At the rev-vdW-DF2 level, HF* on Si-terminated tetragonal MoSi₂(112) with F* preadsorbed at 9.7 nm⁻² (slab area 1.24 × 10⁻¹⁴ cm² per cell) (remark: the surface itself rearranges; may include a further rebuilding of the surface) shows an intra-adsorbate F–H bond length of 0.95 Å.